## Tl2GeF6 (P-3m1), (11-20) surface, film 11.6 angstroms in thickness
HSE12 results
electron affinity (EA): 2.39 eV

## FrLuSe2 (R-3m)
PBEsol results
hole effective mass m_h* harmonically averaged over directions: 0.370 mₑ
Hill shear modulus: 24.63 GPa
Young's modulus E in the Hill approximation: 61.33 GPa
second-order elastic constant C11: 71.52 GPa
second-order elastic constant C12: 19.31 GPa

## V3Al2C (P4132)
MS-PBEl results
formation energy: -0.43 eV per atom

## GeSbTe3 (P21/m), 2D form, layer count 1
rVV10 results
density of states N(E) averaged over approximately E_F ± 0.2 eV: 0.635 states/eV per atom

## Ti6NiAg3Al2 (I4mm)
EAM (force field) results
transverse sound velocity v_t of the polycrystalline aggregate: 2.230 km s⁻¹
Debye temperature from elastic constants: 290.1 K

## CrFe3Sb4 (P-3m1)
MACE-MPA-0 (machine-learned potential) results
formation energy: 0.05 eV per atom

## Si (P21/m), substitutional Ga atom (site 6 of 9), sublattice concentration 1/36
r2SCAN+SOC results
computed largest gap near E_F: 0.780 eV
computed E_gap (HOMO-LUMO): 0.000 eV
measured: undoped Si (cubic, Fd-3m): band gap 1.11 eV

## Fe2Pt (Fd-3m), substitutional Ir impurity at the Pt site, sublattice concentration 1/8
r2SCAN+rVV10 results
density of states N(E) averaged over approximately E_F ± 0.4 eV: 0.479 states/eV per atom
spin polarisation near the Fermi level: -47.64 %
largest single-site spin moment (m_max): 2.863 Bohr magnetons